Simulation summary

LuHfN2Br (R-3m) was studied in r2SCAN+rVV10, where its ρ_calc equals 8.71 g/cm3, its E_hull (compound itself excluded from the hull) equals -19 meV/atom and its E_coh equals 6.52 eV per atom.
Within r2SCAN+U, K₃FeF₆ (R-3, #148) is found to have a ρ_calc of 2.87 g/cm3 and an E_hull (compound itself excluded from the hull) of 6 meV/atom.